Simulation summary

At the AFQMC on the volume (with the RPA's size correction and r²SCAN's curve) level, AlF$_6$K$_3$ (Fm-3m) shows an auxiliary-field QMC bulk modulus B of 47 GPa and a V$_0$ (AFQMC) of 15.51 A^3/atom.
According to AFQMC on the volume (with the RPA's size correction), hexagonal CsMgCl3 (P63/mmc) has an auxiliary-field QMC bulk modulus B of 18.9 GPa, a V$_0$ (AFQMC) of 27.28 A^3/atom and a volume correction ΔV/V from AFQMC of -4.4 %.